Computed values

Compound; Symmetry; Case; Method; Result
K3CuO3; P-1; temperature: 300; Boltzmann equation in the hybrid HSE06; "directionally averaged HSE06 κ_L at room temperature 1.51 W/(m K); lattice contribution to the thermal conductivity at room temperature, minimized over direction (Boltzmann equation, HSE06 hybrid functional) 1.02 W/(m K); HSE06 Boltzmann-transport lattice thermal conductivity anisotropy (highest/lowest direction) at room temperature 2.02; mode-averaged relative phonon linewidth ⟨Γ/ω⟩ (HSE06 + BTE, 300 K) 4.74 %; relative weight of the Wigner coherence term in κ_lat at room temperature (BTE with the HSE06 hybrid functional) 22.66 %"
B2MgO6Zr; R-3, No. 148; temperature: 300; Boltzmann equation in the hybrid HSE06; "directionally averaged HSE06 κ_L at room temperature 8.6 W/(m K); lattice contribution to the thermal conductivity at room temperature, minimized over direction (Boltzmann equation, HSE06 hybrid functional) 7.00 W/(m K); HSE06 Boltzmann-transport lattice thermal conductivity anisotropy (highest/lowest direction) at room temperature 1.34; mode-averaged relative phonon linewidth ⟨Γ/ω⟩ (HSE06 + BTE, 300 K) 1.30 %; relative weight of the Wigner coherence term in κ_lat at room temperature (BTE with the HSE06 hybrid functional) 4.00 %"
PdPtS2; Pmmm, No. 47; temperature: 300; Boltzmann equation in the hybrid HSE06; "directionally averaged HSE06 κ_L at room temperature 66.0 W/(m K); lattice contribution to the thermal conductivity at room temperature, minimized over direction (Boltzmann equation, HSE06 hybrid functional) 53.04 W/(m K); HSE06 Boltzmann-transport lattice thermal conductivity anisotropy (highest/lowest direction) at room temperature 1.65; mode-averaged relative phonon linewidth ⟨Γ/ω⟩ (HSE06 + BTE, 300 K) 0.20 %; relative weight of the Wigner coherence term in κ_lat at room temperature (BTE with the HSE06 hybrid functional) 0.00 %"
Be2PN3; Cmc21; temperature: 300; Boltzmann equation in the hybrid HSE06; "directionally averaged HSE06 κ_L at room temperature 121.1 W/(m K); lattice contribution to the thermal conductivity at room temperature, minimized over direction (Boltzmann equation, HSE06 hybrid functional) 101.60 W/(m K); HSE06 Boltzmann-transport lattice thermal conductivity anisotropy (highest/lowest direction) at room temperature 1.41; mode-averaged relative phonon linewidth ⟨Γ/ω⟩ (HSE06 + BTE, 300 K) 0.20 %; relative weight of the Wigner coherence term in κ_lat at room temperature (BTE with the HSE06 hybrid functional) 0.00 %"
ordered Cs0.5Rb0.5Bi; P2_1, No. 4; temperature: 300; Boltzmann equation in the hybrid HSE06; "directionally averaged HSE06 κ_L at room temperature 0.20 W/(m K); lattice contribution to the thermal conductivity at room temperature, minimized over direction (Boltzmann equation, HSE06 hybrid functional) 0.14 W/(m K); HSE06 Boltzmann-transport lattice thermal conductivity anisotropy (highest/lowest direction) at room temperature 2.27; mode-averaged relative phonon linewidth ⟨Γ/ω⟩ (HSE06 + BTE, 300 K) 5.74 %; relative weight of the Wigner coherence term in κ_lat at room temperature (BTE with the HSE06 hybrid functional) 32.33 %"
Ga2O6RhSc; R-3m, No. 166; temperature: 300; Boltzmann equation in the hybrid HSE06; "directionally averaged HSE06 κ_L at room temperature 25.2 W/(m K); lattice contribution to the thermal conductivity at room temperature, minimized over direction (Boltzmann equation, HSE06 hybrid functional) 13.85 W/(m K); HSE06 Boltzmann-transport lattice thermal conductivity anisotropy (highest/lowest direction) at room temperature 2.23; mode-averaged relative phonon linewidth ⟨Γ/ω⟩ (HSE06 + BTE, 300 K) 1.41 %; relative weight of the Wigner coherence term in κ_lat at room temperature (BTE with the HSE06 hybrid functional) 1.24 %"
NpO4Tl; P2_1/c, No. 14; temperature: 300; Boltzmann equation in the hybrid HSE06; "directionally averaged HSE06 κ_L at room temperature 0.81 W/(m K); lattice contribution to the thermal conductivity at room temperature, minimized over direction (Boltzmann equation, HSE06 hybrid functional) 0.32 W/(m K); HSE06 Boltzmann-transport lattice thermal conductivity anisotropy (highest/lowest direction) at room temperature 3.27; mode-averaged relative phonon linewidth ⟨Γ/ω⟩ (HSE06 + BTE, 300 K) 6.59 %; relative weight of the Wigner coherence term in κ_lat at room temperature (BTE with the HSE06 hybrid functional) 29.60 %"
Cu2Nb4O11; P2_1, No. 4; temperature: 300; Boltzmann equation in the hybrid HSE06; "directionally averaged HSE06 κ_L at room temperature 2.39 W/(m K); lattice contribution to the thermal conductivity at room temperature, minimized over direction (Boltzmann equation, HSE06 hybrid functional) 2.12 W/(m K); HSE06 Boltzmann-transport lattice thermal conductivity anisotropy (highest/lowest direction) at room temperature 1.30; mode-averaged phonon linewidth normalized by frequency at room temperature with the HSE06 hybrid functional 2.8 %; relative weight of the Wigner coherence term in κ_lat at room temperature (BTE with the HSE06 hybrid functional) 31.23 %"
ZnBeTe2; I-42d; temperature: 300; Boltzmann equation in the hybrid HSE06; "directionally averaged HSE06 κ_L at room temperature 16.1 W/(m K); lattice contribution to the thermal conductivity at room temperature, minimized over direction (Boltzmann equation, HSE06 hybrid functional) 15.42 W/(m K); HSE06 Boltzmann-transport lattice thermal conductivity anisotropy (highest/lowest direction) at room temperature 1.07; mode-averaged relative phonon linewidth ⟨Γ/ω⟩ (HSE06 + BTE, 300 K) 0.49 %; relative weight of the Wigner coherence term in κ_lat at room temperature (BTE with the HSE06 hybrid functional) 0.85 %"
LiZnP; F-43m; temperature: 300; Boltzmann equation in the hybrid HSE06; "directionally averaged HSE06 κ_L at room temperature 9.2 W/(m K); lattice contribution to the thermal conductivity at room temperature, minimized over direction (Boltzmann equation, HSE06 hybrid functional) 9.18 W/(m K); HSE06 Boltzmann-transport lattice thermal conductivity anisotropy (highest/lowest direction) at room temperature 1.00; mode-averaged relative phonon linewidth ⟨Γ/ω⟩ (HSE06 + BTE, 300 K) 2.70 %; relative weight of the Wigner coherence term in κ_lat at room temperature (BTE with the HSE06 hybrid functional) 1.00 %"
ordered Ga0.4Al0.6Ge2P; Pmm2, No. 25; temperature: 300; Boltzmann equation in the hybrid HSE06; "directionally averaged HSE06 κ_L at room temperature 25.9 W/(m K); lattice contribution to the thermal conductivity at room temperature, minimized over direction (Boltzmann equation, HSE06 hybrid functional) 17.52 W/(m K); HSE06 Boltzmann-transport lattice thermal conductivity anisotropy (highest/lowest direction) at room temperature 1.99; mode-averaged relative phonon linewidth ⟨Γ/ω⟩ (HSE06 + BTE, 300 K) 0.44 %; relative weight of the Wigner coherence term in κ_lat at room temperature (BTE with the HSE06 hybrid functional) 0.68 %"
Nb3O6Y; R32, No. 155; temperature: 300; Boltzmann equation in the hybrid HSE06; "directionally averaged HSE06 κ_L at room temperature 34.3 W/(m K); lattice contribution to the thermal conductivity at room temperature, minimized over direction (Boltzmann equation, HSE06 hybrid functional) 17.06 W/(m K); HSE06 Boltzmann-transport lattice thermal conductivity anisotropy (highest/lowest direction) at room temperature 2.52; mode-averaged relative phonon linewidth ⟨Γ/ω⟩ (HSE06 + BTE, 300 K) 0.41 %; relative weight of the Wigner coherence term in κ_lat at room temperature (BTE with the HSE06 hybrid functional) 0.68 %"